Computed values

With HSE06 hybrid DFT, we obtain for neutral Zn on the Sc site in ScZnCrO4 (scandium zinc chromium oxide) (Imma, no. 74) (28-atom cell) a calculated maximum gap around the Fermi energy of 3.050 eV, a calculated HOMO-LUMO gap of 0.000 eV, a M_tot per cell of 1 Bohr magnetons and a maximum local spin moment of 2.569 Bohr magnetons.
With DFT (PBEsol), we obtain for the (11-20) facet of Ru-Cu compound RuCu (P-6m2, no. 187) (5.2 Å film) a calculated band-gap energy of 0.00 eV.
Calculations on Cu2MnSiS4 (I-42m, no. 121) with BEEF-vdW yield an atomic volume of 19.0 Å³/atom.
With r2SCAN meta-GGA, we obtain for a Cd-for-Au substitution in Be-Au compound Be12Au (I4/mmm, no. 139) (1 in 4) a density of states within about 0.4 eV of the Fermi energy of 0.240 states/eV per atom.
Calculations on the (10-10) surface of Sc6MnAs2 (P-62m) (12.5 Å film) with r2SCAN meta-GGA yield an E_vac − EF of 2.97 eV.
Calculations on an ultrathin sheet of CoSe (cobalt selenide) (R-3m, no. 166) (2 layers) with r²SCAN+rVV10 yield a calculated band-gap energy of 0.00 eV.
With HSE06+D3, we obtain for a sheet of As2SSe2 (R-3m) (2 layers) a calculated lowest direct bandgap of 1.219 eV.
With WC, we obtain for the (11-20) facet of SrLaZn2Si2 (strontium lanthanum zinc silicide) (P-3m1, no. 164) (8.4 Å film) a surface formation energy of 1.39 J m⁻².
With r2SCAN meta-GGA, we obtain for Zr3Mn3Ir3SiGe2 (Imm2, no. 44) a formation energy per atom of -0.42 eV/atom.
Calculations on a neutral C vacancy (next to 3 Hf and 3 Nb) in Hf2NbC3 (hafnium niobium carbide) (P-3m1, no. 164) (24-atom cell, from the pure elements) with HSE06 hybrid DFT (remark: doubtful: it includes the strain energy of another functional's geometry) yield a ΔEf of 1.16 eV.
Calculations on TaRuSi (tantalum ruthenium silicide) (Pnma, no. 62) with optB88-vdW yield a density of states within about 0.4 eV of the Fermi energy of 0.612 states/eV per atom.
With r2SCAN meta-GGA, we obtain for a neutral Ta vacancy in Ti-Ta-Nb compound TiTaNb (P3m1, no. 156) (27-atom cell, from the pure elements) a ΔEf of 2.48 eV.